V2O3(OH)2 [C2/m, monoclinic] / r2SCAN+U+rVV10 / electrons per atom (filled shells, V 3d) 2.9 / band centre from the valence band top (filled shells, V 3d) -3.44 eV / electrons per atom (filled shells, O 2p) 4.9 / band centre from the valence band top (filled shells, O 2p) -3.85 eV / electrons per atom (filled shells, H 1s) 0.3 / band centre from the valence band top (filled shells, H 1s) -7.44 eV